According to GFN1-xTB (tight binding), Si2GeSn (R3m) (-1.5% uniaxial strain along [11-20], other dimensions held) has an energy relative to the unstrained structure of 2.174 meV per atom and a uniaxial stress (tension positive) of -1.820 GPa.
According to MACE-MPA-0 (machine-learned potential), As4Co3Ni3P2 (Cm) (under biaxial strain of +1.6% in the (010) plane) has an energy relative to the unstrained structure of 3.297 meV per atom and a direction-averaged in-plane stress σip (positive for tension) of 2.364 GPa.
According to MACE-MPA-0 (machine-learned potential), Ta7NbC2N2 (Pm) (-1.2% biaxial strain in the (010) plane) has an energy relative to the unstrained structure of 6.229 meV per atom and a direction-averaged in-plane stress σip (positive for tension) of -6.262 GPa.
According to AM05, Ba4BiSb (I4mm) (under biaxial strain of -3% in the (001) plane) has an energy relative to the unstrained structure of 12.39 meV per atom and a direction-averaged in-plane stress σip (positive for tension) of -1.583 GPa.
According to PET-MAD-S 1.6 (machine-learned potential), CSi7 (R3) (under biaxial strain of +0.8% in the (0001) plane) has an energy relative to the unstrained structure of 1.321 meV per atom and a direction-averaged in-plane stress σip (positive for tension) of 1.629 GPa.
According to DFT (PBE), RuAu4 (R-3m) (-0.75% biaxial strain in the (0001) plane) (remark: doubtful) has an energy relative to the unstrained structure of 1.372 meV per atom.
At the DFT (PBEsol) level, Co3Fe2Ga (P4/mmm) (under biaxial strain of -3% in the (100) plane) (remark: doubtful) shows an energy relative to the unstrained structure of 15.17 meV per atom.
At the SevenNet-0 (machine-learned potential) level, InN7Sc6 (R-3m) (under biaxial strain of +1% in the (0001) plane) shows an energy relative to the unstrained structure of 2.640 meV per atom and a direction-averaged in-plane stress σip (positive for tension) of 3.603 GPa.
At the SevenNet-l3i5 (machine-learned potential) level, Cr2HfN4Zr (Cmmm) (under biaxial strain of -1.5% in the (001) plane) shows an energy relative to the unstrained structure of 5.688 meV per atom and a direction-averaged in-plane stress σip (positive for tension) of -5.736 GPa.
At the PET-MAD-S 1.6 (machine-learned potential) level, In5P2As3 (Imm2) (+2% biaxial strain in the (010) plane) shows an energy relative to the unstrained structure of 7.448 meV per atom and a direction-averaged in-plane stress σip (positive for tension) of 2.165 GPa.
At the DFT (r2SCAN) level, Al4Mg3N8Zn3 (C2) (+1.5% [010] uniaxial strain) shows an energy relative to the unstrained structure of 1.498 meV per atom and a uniaxial stress (tension positive) of 2.896 GPa.
At the DFT (PBE) level, scandium aluminate (ScAlO3) (R32) (under biaxial strain of -1% in the (0001) plane) shows an energy relative to the unstrained structure of 2.955 meV per atom and a direction-averaged in-plane stress σip (positive for tension) of -4.329 GPa.
According to DFT (PBEsol), Ba3N4O9Si6 (P3) (under biaxial strain of +3% in the (0001) plane) has an energy relative to the unstrained structure of 15.36 meV per atom and a direction-averaged in-plane stress σip (positive for tension) of 5.859 GPa.
According to CHGNet 0.3.0 (machine-learned potential), Nb3O8Ti (Immm) (under biaxial strain of -1% in the (001) plane) has an energy relative to the unstrained structure of 2.255 meV per atom and a direction-averaged in-plane stress σip (positive for tension) of -3.282 GPa.
At the DFT (PBEsol) level, a 2D form of gallium selenide (GaSe) (isotropic in-plane strain of +2%) shows an energy relative to the unstrained structure of 6.294 meV per atom and an average in-plane stress (tensile positive) of 1.719 N/m.
At the SevenNet-0 (machine-learned potential) level, HfO9Sr3Ti2 (P4/mmm) (under biaxial strain of +0.5% in the (100) plane) shows an energy relative to the unstrained structure of 0.692 meV per atom and a direction-averaged in-plane stress σip (positive for tension) of 1.699 GPa.
At the GFN1-xTB (tight binding) level, Co3NiSi8 (Pm-3m) (+1% [110] uniaxial strain) shows an energy relative to the unstrained structure of 0.399 meV per atom and a uniaxial stress (tension positive) of 0.978 GPa.
At the MACE-MPA-0 (machine-learned potential) level, CaNi2O4 (I41/a) (under biaxial strain of +2.4% in the (001) plane) shows an energy relative to the unstrained structure of 4.525 meV per atom and a direction-averaged in-plane stress σip (positive for tension) of 2.565 GPa.
At the MACE-MPA-0 (machine-learned potential) level, corundum-type titanium(III) oxide (+0.5% [0001] uniaxial strain) shows an energy relative to the unstrained structure of 0.114 meV per atom and a uniaxial stress (tension positive) of 0.680 GPa.
At the DFT (PBEsol) level, Cd4O5Zn (R-3m) (biaxially strained by +1.6% in the (0001) plane, cell otherwise fixed) shows an energy relative to the unstrained structure of 5.935 meV per atom and a direction-averaged in-plane stress σip (positive for tension) of 4.947 GPa.
At the PET-MAD-S 1.6 (machine-learned potential) level, spinel CdIn2O4 (Fd-3m) (+0.75% biaxial strain in the (001) plane) shows an energy relative to the unstrained structure of 0.571 meV per atom and a direction-averaged in-plane stress σip (positive for tension) of 0.905 GPa.
According to non-SCC DFTB (tight binding), stishovite (silica) (+1.2% [110] uniaxial strain) has an energy relative to the unstrained structure of 2.056 meV per atom and a uniaxial stress (tension positive) of 7.228 GPa.
At the SevenNet-l3i5 (machine-learned potential) level, AlGa3In2N6 (Cm) (under biaxial strain of -1.5% in the (001) plane) shows an energy relative to the unstrained structure of 4.930 meV per atom and a direction-averaged in-plane stress σip (positive for tension) of -4.142 GPa.
At the PET-OMAD-S (machine-learned potential) level, BIr3Li3Zr2 (R3m) (-0.75% [0001] uniaxial strain) shows an energy relative to the unstrained structure of 0.457 meV per atom and a uniaxial stress (tension positive) of -1.420 GPa.